Simulation summary

[DFT (PBEsol)] MgYScAl (F-43m): resistivity at 300 K = 29.5 μΩ cm
[DFT (LDA)] cubic ZnTe (F-43m), +0.8% uniaxial strain parallel to [111]: energy relative to the unstrained cell = 0.398 meV/atom, uniaxial stress, positive in tension = 0.571 GPa
[DFT (r2SCAN)] tetragonal KNa2SbO4 (I-42m): volume = 16.2 Å³/atom
[PET-OMat-S (machine-learned potential)] orthorhombic TaAu3 (Pmmn): volume = 17.7 Å³/atom
[DFT (r2SCAN)] Cu3Se2 (R32): resistivity times mean free path, ρλ (along c) = 9.981 10⁻¹⁶ Ω m²
[r²SCAN+rVV10] PtHgF6 (R-3): formation energy = -1.61 eV/atom
[PET-OMAD-S (machine-learned potential)] tetragonal Rh2PdAuNi4Ge4 (I4mm), under biaxial strain of +1.6% in the (001) plane, other dimensions fixed: energy relative to the unstrained cell = 8.038 meV/atom, mean in-plane stress, positive in tension = 5.844 GPa
[PET-MAD-S 1.6 (machine-learned potential)] monoclinic CsHgBrCl2 (P2_1/m): volume = 41.9 Å³/atom
[DFT (LDA)] hexagonal SrSn5 (P6/mmm): volume = 27.2 Å³/atom
[DFT (PBEsol)] Cd3ZnIn2 (P4/mmm): computed band gap = 0.00 eV
[r²SCAN+SOC] AlGeSb (P-3m1): formation energy = -0.03 eV/atom
[DFT (r2SCAN)] monoclinic BaLaN4 (C2): density = 5.633 g/cm³, mean distance to the nearest neighbour = 1.673 Å, lattice constant a = 6.883 Å, lattice constant b = 4.210 Å, lattice constant c = 6.960 Å, β of the conventional cell = 103.7 °
[hybrid DFT (HSE06)] Mo3Ru (P4/mmm), on the lattice of Ta3Ru: density of states within about 0.2 eV of the Fermi level = 0.981 states/eV per atom, mean Fermi velocity = 3.756 10⁵ m/s
[MACE-MPA-0 (machine-learned potential)] rhombohedral Sr2AuAs (R3m): volume = 33.1 Å³/atom
[PET-OMAD-S (machine-learned potential)] rhombohedral Ti2W5 (R-3m) (remark: without LO-TO splitting): highest zone-center phonon = 271 cm-1
[DFT (r2SCAN)] cubic InAl3Sb4 (P-43m), pressurized to 1 GPa: volume = 30.3 Å³/atom